| Compound | Symmetry | System | expt. | Theory | Result |
|---|---|---|---|---|---|
| PtNiGeSi | P21/m, No. 11 | (010)-oriented surface, 5.4 Å film | - | r2SCAN meta-GGA | work function φ 4.8 eV |
| CsCl-type CoTi | - | - | band gap = 0 eV (a metal, no gap) | r2SCAN meta-GGA | calculated E_g 0.0 eV |
| Mg2Ge3O8 | C2/m, No. 12 | (100)-oriented surface, 9.7 Å film | - | DFT (PBEsol) | electron affinity χ 2.3 eV |
| HfSeTe | P3m1, No. 156 | - | - | rev-vdW-DF2 | volume per atom 28 Å³ per atom |
| In2Ga2AlAs5 | Cm, No. 8 | Pb_In center (site 1 of 2), 1 in 6 | - | PBE+D3(BJ) | calculated highest occupied to lowest unoccupied eigenvalue gap 0.000 eV |
| GeSb2Se2Te2 | R-3m | (10-11) surface, 3.5 Å film | - | DFT (PBEsol) | work function φ 4.8 eV |
| ZrO2 | - | (100) film, about 9 Å thick, with Ti for the outermost Zr | - | DFT (PBE) | E_vac − E_VBM 6.0 eV |
| W3Ge2Si4 | Fmm2, No. 42 | - | - | DFT (PBE) | volume per atom 14 Å³ per atom |